Simulation summary

In3TeSeS, freestanding sheet by PBEsol => ionization potential 5.61 eV
WSSe, freestanding sheet, biaxially strained in plane by -1.2% by r2SCAN (remark: doubtful) => ionization potential 5.93 eV